With PBEsol, we obtain for TaWTiC₃ (space group #146) a N(E) within ~0.2 eV of E_F of 0.886 states/eV per atom, a Voigt–Reuss–Hill shear modulus of 135.9 GPa, a Young's modulus E in the Hill approximation of 354.4 GPa, a C11 of 497.4 GPa, a C12 of 195.5 GPa and a C13 of 151.3 GPa.